Computed values

We ran r2SCAN meta-GGA on SrGeRuO$_{6}$ (#163) and found that its elastic constant (C11) is 222 GPa, its elastic constant (C12) is 127 GPa, its elastic constant (C13) is 57.2 GPa, its elastic constant (C33) is 115 GPa, its elastic constant (C44) is 38.5 GPa and its elastic constant (C15) is 22.7 GPa.

When SrPt$_{2}$GaGe (#129) is calculated with r2SCAN meta-GGA, the elastic constant (C11) is 141 GPa, the elastic constant (C12) is 68.7 GPa, the elastic constant (C13) is 105 GPa, the elastic constant (C33) is 139 GPa, the elastic constant (C44) is 38.7 GPa and the elastic constant (C66) is 6.0 GPa.

We ran r2SCAN meta-GGA on AcRhH$_{6}$ (#166) and found that its elastic constant (C11) is 134 GPa, its elastic constant (C12) is 35.8 GPa, its elastic constant (C13) is 36.0 GPa, its elastic constant (C33) is 102 GPa, its elastic constant (C44) is 37.6 GPa and its elastic constant (C14) is -5.2 GPa.

We ran r²SCAN+rVV10 on C$_{7}$H$_{6}$CuIN$_{4}$ (#5) and found that its elastic constant (C44) is 10.4 GPa, its elastic constant (C55) is 10.3 GPa, its elastic constant (C66) is 13.7 GPa, its elastic constant (C15) is -5.2 GPa, its elastic constant (C25) is 0.5 GPa and its elastic constant (C35) is -7.4 GPa.

When Zr$_{3}$RhPt$_{2}$ZnAl$_{2}$ (#38) is calculated with r2SCAN meta-GGA, the elastic constant (C44) is 61.3 GPa, the elastic constant (C55) is 81.0 GPa and the elastic constant (C66) is 77.6 GPa.

We ran r²SCAN+rVV10 on Tm$_{2}$(C$_{2}$O$_{4}$)$_{3}$·6H$_{2}$O (#2) and found that its elastic constant (C24) is -0.1 GPa, its elastic constant (C25) is -5.3 GPa, its elastic constant (C26) is 5.8 GPa, its elastic constant (C34) is -18.5 GPa, its elastic constant (C35) is -21.5 GPa and its elastic constant (C36) is 24.5 GPa.

We ran r2SCAN meta-GGA on Ca$_{5}$Zn$_{2}$Ga (#140) and found that its elastic constant (C11) is 49.5 GPa, its elastic constant (C12) is 20.5 GPa, its elastic constant (C13) is 26.1 GPa, its elastic constant (C33) is 41.3 GPa, its elastic constant (C44) is 25.1 GPa and its elastic constant (C66) is 21.3 GPa.

When Mg$_{3}$RuGa$_{2}$ (#71) is calculated with r2SCAN meta-GGA, the elastic constant (C44) is 19.6 GPa, the elastic constant (C55) is 62.6 GPa and the elastic constant (C66) is 57.6 GPa.

We ran r2SCAN meta-GGA on Y3MgFe (C2/m) and found that its elastic constant (C44) is 15.3 GPa, its elastic constant (C55) is 20.7 GPa, its elastic constant (C66) is 17.6 GPa, its elastic constant (C15) is 2.2 GPa, its elastic constant (C25) is -3.5 GPa and its elastic constant (C35) is 0.7 GPa.

We ran r2SCAN meta-GGA on GdIr$_{2}$B$_{2}$ (#70) and found that its elastic constant (C11) is 228 GPa, its elastic constant (C12) is 166 GPa, its elastic constant (C13) is 214 GPa, its elastic constant (C22) is 347 GPa, its elastic constant (C23) is 139 GPa and its elastic constant (C33) is 263 GPa.

We ran r2SCAN meta-GGA on ZrTiAuN (#63) and found that its elastic constant (C44) is 123 GPa, its elastic constant (C55) is 99.1 GPa and its elastic constant (C66) is 43.3 GPa.

When Mn$_{2}$Co$_{2}$GeSi (#26) is calculated with r2SCAN meta-GGA, the elastic constant (C44) is 82.9 GPa, the elastic constant (C55) is 90.3 GPa and the elastic constant (C66) is 97.1 GPa.